First-principles data

Compound & Symmetry & System & Method & Remark & Result \\
\hline
bare monoclinic HfO2(001) & - & O atom (bonded to C; 3.0 Å above the adsorbate-free surface's top heavy atom; one of 3 alike) of intact adsorbed Mo(CO)6, coverage 0.95 per nm² & HSE06 ΔSCF on r2SCAN+rVV10 geometries & not checked against measurements; the surface is metastable, as it has a lower form; a bond of the surface opens & core-level O 1s binding-energy shift relative to O bonded to C in gaseous hexacarbonylmolybdenum -1.39 eV \\
gas-phase reaction WCl5 + Si(OH)(OSiH3)3 → W(OH)Cl4 + SiCl(OSiH3)3 & - & second reactant: a molecular model of a lone silanol; surface modeled: silica & ωB97M-V//ωB97X-D3(BJ) & not checked against measurements; strong spin-orbit coupling is left out & free enthalpy of reaction Δ$_r$G at 100 °C and 1 bar -8.2 kJ mol⁻¹; free enthalpy of reaction Δ$_r$G at 200 °C and 1 bar -9.0 kJ mol⁻¹; free enthalpy of reaction Δ$_r$G at 300 °C and 1 bar -9.8 kJ mol⁻¹; free enthalpy of reaction Δ$_r$G at 400 °C and 1 bar -10.6 kJ mol⁻¹ \\
C54 TiSi$_2$ with Mo substituted on Ti sites at the (113) twin boundary & - & one solute atom per 0.72 nm², Miller indices for the setting with short a, intermediate b and long c & RPBE & not checked against measurements; the fracture surfaces are metastable & Rice-Wang change in work of separation per solute atom, solute left in its as-cleaved position (negative if embrittling) 0.41 eV \\
aqueous cleavage of the Al-O bond of [Al(OH)3-OSi(OH)3]⁻ (a cluster model of a silicate of Al) by H2O2 (keeping its O-O bond) & - & microsolvated by 3 extra waters, 1 mol/L etchant, metal binds the entering ligand first & LC-ωPBE-D3(BJ)/SMD//B3LYP-D4 & this method missed its lab check; includes the metal's uptake of water; the metal may hold too few waters; forms with a further bridge, which can be much lower, were left out & first transition-state free energy with respect to infinitely separated reactants (aluminum–oxygen bond formation and hydrogen transfer, 25 °C) 53.8 kJ mol⁻¹ \\
the reaction SiH2Cl2* → SiH2Cl* + Cl* on Co/Si-terminated CoSi(100) precovered with 3.2 Me-amd per nm² & - & 1.56 nm² cell, Me-amd: N,N'-dimethylacetamidinate & harmonic transition-state theory on rev-vdW-DF2 & this method missed its lab check on clean surfaces' barriers; it may split as it lands; the layer has a lower arrangement that the search missed & log10 k$_f$(200 °C) in s⁻¹ 6.7; log10 k$_f$(300 °C) in s⁻¹ 7.4; log10 k$_f$(400 °C) in s⁻¹ 7.9 \\
InAlP$_2$ (P-4m2) containing 1.4×10²¹ Zn atoms/cm³ in place of 12.5% of the In atoms & - & ordered alloy, periodic dopants (q = 0, site sym. -42m), undoped r2SCAN cell & r²SCAN & not checked against measurements & average bond length around Zn 2.400 angstrom; Zn offset from the regular lattice position 0.00 angstrom; ⟨d$_{NN}$⟩ of the replaced atom in the pure host 2.538 angstrom \\
initial complex of WH$_2$Cl$_3$ with SiH$_4$ on the gas-phase ligand-exchange pathway to WH$_3$Cl$_2$ + SiH$_3$Cl & - & doublet state & r2SCAN-D4//ωB97X-D3(BJ) & not checked against measurements; a structure keeps a stray imaginary mode; strong spin-orbit coupling is left out & ΔH_298 with respect to the isolated reactants -14.9 kJ mol⁻¹ \\
Co & Fm-3m & free-standing 1 nm diameter [100] nanowire, 26 atoms per repeat & r2SCAN on rescaled PBEsol geometries & a lower magnetic state may have been missed & max. site magnetic moment 2.07 μB; minimum local magnetic moment (negative if antiparallel to the largest) 1.84 μB; sum of local magnetic moments per 26-atom cell 50.40 μB \\
the reaction H2* → 2 H* on Mo(321) precovered with 1.8 C6H6 per nm² & - & 1.67 nm² cell & optB88-vdW//rev-vdW-DF2 & the same calculation in rev-vdW-DF2 missed its lab check on clean surfaces' barriers; it may split as it lands & reaction barrier measured from the adsorbed reactant 0.03 eV \\
hexagonal La$_2$O$_3$(0001) hydroxylated to 10.0 OH groups/nm² & - & surface O atom (bonded to H and 2 La, and to Si of the adsorbate; donating an H bond to O; 0.2 Å above the adsorbate-free surface's top heavy atom) beside the adsorbed product of the step O-H* + Si2Cl6 → O-Si(SiCl3)Cl2* + HCl (SiCl3 = trichlorosilyl), 0.83 nm⁻² coverage & PBEsol ΔSCF on r2SCAN+rVV10 geometries & its lab check passed, but had no case like this; one of several forms of this termination; the surface is metastable, as it has a lower form; the substrate's O line converged slowly; the product may have lower forms; a little less sure, as it converged slowly & ΔBE(O 1s) vs. the substrate peak 2.97 eV \\
amorphous As2Se3 & - & reaction As-As + HF → As-F + H-As of one molecule with one As-As bond, at one 2.57 Å bond picked for a low transition state, with the attacked As bonded to 2 Se and 1 As, and the leaving As to 2 Se and 1 As at angles of 93° and 104° to the bond, at the transition state & r2SCAN+rVV10 & a learned potential made the glass; other bonds change too; the highest of 2 saddles & net charge on the attacked As by Bader partitioning 0.54 e; Bader charge of the leaving arsenic 0.09 e; Bader effective charge of the F atom originating from the molecule -0.82 e; net Bader charge on the transferring H 0.67 e \\
Sn_n cluster (n = 6) adsorbed on a 1T-phase SnS$_2$ monolayer & - & most stable cluster geometry obtained, surface reaction not included & rev-vdW-DF2 & the same calculation in r2SCAN+rVV10 missed its lab check & −E$_{form}$ per atom of the adsorbed cluster, relative to isolated adatoms (positive = stable) 0.10 eV; ΔE for detaching one adatom to infinite separation on the surface 0.49 eV; fragmentation energy into adsorbed clusters of 4 and 2 atoms 0.66 eV; fragmentation energy into adsorbed clusters of 3 and 3 atoms 0.76 eV \\
bare β-Ga$_2$O$_3$ (010) surface & - & Mo atom (bonded to 6 F, and to O of the surface) of intact adsorbed MoF6, 0.73 nm⁻² coverage & r2SCAN ΔSCF on r2SCAN+rVV10 geometries & not checked against measurements; the surface is metastable, as it has a lower form; partly dissociated, with a bond stretched by over 18%; at best metastable, as a reacted form is lower; a bond of the surface opens; less sure for a transition metal in a compound & Mo 3d5/2 XPS shift due to initial-state effects, relative to Mo with 6 bonded F neighbors in MoF$_6$ vapor -1.61 eV \\
the transition state of the gas-phase abstraction W((CH3)3CN)2(N(CH3)2)2 + CH3 → W((CH3)3CN)2(CH3NCH2)(N(CH3)2) + CH4 & - & doublet path & ωB97X-D3(BJ) & - & r(C–H) for the bond being broken 1.27 angstrom; MBO(C–H) for the breaking bond 0.61; C-H distance (forming bond) 1.46 angstrom; Mayer bond order of the forming C-H bond 0.43 \\
In-Zn-O in the amorphous phase (In:Zn at. ratio 1:5) & - & Zn atom (bonded to 4 O; 3.63 Å from the defect) at an O vacancy (charge +2; the missing O was bonded to 3 In and 1 Zn; nearest metals In at 2.3 Å, In at 2.4 Å, In at 2.7 Å, Zn at 2.8 Å and Zn at 3.2 Å) & r²SCAN & such values missed their lab check; a learned potential made the glass; the sign means little, as η is near 1 & ⁶⁷Zn C_Q -10.6 MHz; electric-field-gradient (EFG) asymmetry η 0.95 \\
amorphous Ga-Zn oxide (Ga:Zn = 1:5) & - & O atom (bonded to 1 Ga and 3 Zn; 3.35 Å from the defect) at interstitial H (charge -1; as a hydroxyl; nearest metals Zn at 2.4 Å, Zn at 2.6 Å, Zn at 2.7 Å, Zn at 2.7 Å and Zn at 2.7 Å) & r²SCAN & such values missed their lab check; a learned potential made the glass; metals trap two of the electrons, and in HSE06 such forms are almost never as stable as charge +1; includes a lasting rearrangement of the glass; the sign means little, as η is near 1 & nuclear quadrupole coupling constant C_Q of ¹⁷O -1.88 MHz; electric-field-gradient (EFG) asymmetry η 0.91 \\
amorphous Ga-Zn oxide (Ga:Zn = 1:2) & - & O atom (bonded to 1 Ga and 3 Zn; 3.43 Å from the defect) at an O vacancy holding one H (charge +1; as H on metal; the missing O was bonded to 2 Ga and 1 Zn; nearest metals Ga at 2.1 Å, Zn at 2.3 Å, Ga at 2.4 Å, Ga at 3.0 Å and Zn at 3.2 Å) & HSE06 on r2SCAN geometries & such values missed their lab check; a learned potential made the glass; includes a lasting rearrangement of the glass & nuclear quadrupole coupling constant C_Q of ¹⁷O 3.64 MHz \\
germanium telluride & R3m & polar rhombohedral structure, in biaxial tension in (11-20), equal strains in the plane, free along its normal & r²SCAN & past the first instability in r2SCAN; on a coarse k-mesh that may miss the band edges & E$_g$ at σ$_{max}$(r2SCAN) 0.28 eV \\
rutile GeO$_2$ (P42/mnm) doped with Ti on 6.25% of the Ge sites (2.2×10²¹ cm⁻³) & - & periodic array of neutral dopants, at the undoped r2SCAN lattice, site symmetry mmm & r²SCAN & not checked against measurements & average bond length around Ti 1.935 angstrom; shortest distance from Ti to an atom in its first coordination shell 1.925 angstrom; longest Ti nearest-neighbor bond length 1.954 angstrom; Ti offset from the regular lattice position 0.00 angstrom; ⟨d$_{NN}$⟩ of the replaced atom in the pure host 1.888 angstrom \\
an intermediate of the gas-phase ligand exchange Mo(CH2CHCH2)Cp(CO)2 + Al(CH3)2Cl → MoCpCl(CO)2 + Al(CH2CHCH2)(CH3)2 & - & singlet, with both the old and the new bonds & PW6B95-D3(BJ)//ωB97X-D3(BJ) & not checked against measurements & ΔH_298 with respect to the isolated reactants 8.1 kJ mol⁻¹ \\
c-indium oxide & - & interstitial nickel atom, charge state +4, free-carrier scattering neglected & PBEsol (partly with r2SCAN force constants) + T-matrix and Boltzmann transport & the same calculation in r2SCAN missed its lab check on dopants that give free carriers; the defect's scattering is probably a little low & n$_{defect}$ for a 10% reduction in κ$_L$ at room temperature 8.9e+18 cm^-3; n$_{defect}$ for a 50% reduction in κ$_L$ at room temperature 1.6e+20 cm^-3 \\
gas-phase ion-pair formation e⁻ + HNMe2 → NMe2⁺ (rearranged) + H⁻ + e⁻ & - & parent molecule: dimethylamine & CCSD(T)//ωB97X-D3(BJ) & not checked against measurements & thermodynamic threshold energy at 0 K 8.97 eV \\
amorphous In-Ga oxide (In:Ga = 3:1) & - & O atom (bonded to 2 In and 1 Ga; 2.98 Å from the defect) at an O vacancy (charge +2; the missing O was bonded to 3 In; nearest metals In at 2.4 Å, In at 2.6 Å, In at 2.8 Å, In at 2.8 Å and Ga at 2.9 Å) & r²SCAN & not checked against measurements; a learned potential made the glass; without the cell's charged background, about 0.2 eV higher per unit of positive charge; with the core hole its sign may differ & O 1s binding energy shift in the initial-state approximation, relative to the O mean in the pristine film 0.29 eV; initial-state O 1s core-level shift (CLS) from the same atom's binding energy in the pristine structure 0.19 eV \\
amorphous Ga-Zn oxide (Ga:Zn = 2:1) & - & Zn atom (bonded to 4 O; 3.36 Å from the defect) at an O vacancy with one H 3.4 Å away (charge +1; as H on metal; the missing O was bonded to 2 Ga and 1 Zn; the metals nearest to the vacant site are Ga at 1.7 Å, Ga at 2.0 Å, Zn at 2.1 Å, Ga at 3.3 Å and Zn at 3.4 Å) & HSE06 on r2SCAN geometries & such values missed their lab check; a learned potential made the glass & ⁶⁷Zn C_Q -27.8 MHz \\